With r²SCAN molecular dynamics, we obtain for one impact of a neutral 50 eV Ar atom on clean Si(100)-p(2×2) with buckled dimers (incident at 55° from the normal, on a line that passes 1.52 Å from Si 0.7 Å below the top and 1.34 Å from Si 1.4 Å below the top, slab at 0 K) (remark: not checked against measurements; one trajectory, not a mean) a reflected Ar kinetic energy of 1.06 eV, a retained energy fraction of reflected Ar of 2.1 %, a kinetic energy of the Si ejected from the front of 19.02 eV, an exit angle of the Si ejected from the front (from the normal) of 59 degrees, a final polar angle of the scattered Ar atom relative to the surface normal of 32 deg and an angular deflection of the scattered argon from its initial direction of 93 deg.